First-principles data

BiY2O2 (#139) by r2SCAN+SOC -> density of states N(E) averaged over approximately EF ± 0.4 eV 0.126 states/eV per atom
Ti4Mo2Si5 (C2/c), Sb substituting for Si (next to 4 Mo, 3 Si and 3 Ti), 1 in 20 by TM (remark: doubtful: it includes the strain energy of another functional's geometry) -> ΔE_sub 1.77 eV
La2LiO3H(010) surface (#71), t_film = 3.7 Å by DFT (PBEsol) -> electron affinity (EA) 1.14 eV
IrNb, (101) surface slab, around 9 angstroms thick, outermost niobium swapped out for tantalum by DFT-LDA -> density of states N(E) averaged over approximately EF ± 0.2 eV 0.859 states/eV per atom
RhZrMg (#62) by DFT (PBEsol) -> bulk modulus 116 GPa
Zn3MgO4(100) surface (#63), t_film = 7.8 Å by r2SCAN+rVV10 -> electron work function 6.00 eV
V2Zr(10-10) surface (#194), t_film = 8.9 Å by vdW-DF2 (remark: doubtful: it includes the strain energy of another functional's geometry) -> surface energy σ 1.83 J/m²
TlAlMo2O8 (P-3m1) by HISS -> calculated energy gap 5.70 eV